DFT results

PtCu4 (001) in I4/m, tetragonal, 5.5 Å thin film by SOGGA → computed band gap 0.00 eV
Hf2SnSe6 in P-31m, trigonal by TASK → computed band gap 0.80 eV
BaPb2C2O6F2 in R-3m, rhombohedral, Pb-site In, on 1 of 8 sublattice sites by PBEsol+D3 (remark: doubtful: it includes the strain energy of another functional's geometry) → energy of substitution 1.05 eV
Nb4Mn4Ni4AlGa3 in P-43m, cubic by r2SCAN → N(E) within ~0.4 eV of E_F 0.753 states/eV per atom, enthalpy of mixing ΔH_mix from the F-43m end members NbMnNiAl and NbMnNiGa -0.195 meV atom⁻¹
Sc3GeN in Cmcm, orthorhombic, Sc-site Bi (14-fold site), on 1 of 18 sublattice sites by r2SCAN → energy of substitution 3.34 eV
Pb2HfZrO6 in R-3, rhombohedral by r2SCAN → volume 14.0 A^3/atom
KH4F5 in I41/a, Rb substituting for K, 1 in 4 by revPBE0 → computed max. energy gap near E_F 10.51 eV, computed highest occupied to lowest unoccupied eigenvalue gap 10.51 eV
Y3Cu4Zn2 in C2/m by r2SCAN → separation of the closest pair of atoms 2.486 angstrom
Ta5WTiC7 in R3m, rhombohedral, Ta-site Nb (site 5 of 5), doped with 5% niobium by r2SCAN (remark: doubtful: the cells may differ in a second way, such as a distortion that only some of them made, so their differences needn't come from the stated change) → c lattice constant 53.72 angstrom, change in cell volume per atom 0.171 %
ThOPo in P4/nmm, As substituting for Po, 1 in 8 by r2SCAN (remark: doubtful: it includes the strain energy of another functional's geometry) → energy of substitution 1.55 eV
La5AuSn2 in Pbam, orthorhombic, Sn-site Sb, on 1 of 8 sublattice sites by r2SCAN → energy of substitution -0.88 eV
Nb3SBr7 in P3m1, trigonal, 2D sheet, number of layers: 3 by LDA (remark: doubtful) → electron affinity (EA) 6.09 eV